DFT results

- ZnHfN2 (P3m1, No. 156), at 5 gigapascals: DFT-PBEsol cell volume per atom 11.6 Å3/atom
- Rh2PtNiAl4 (R-3m, No. 166): HSEsol cell volume per atom 12.9 Å3/atom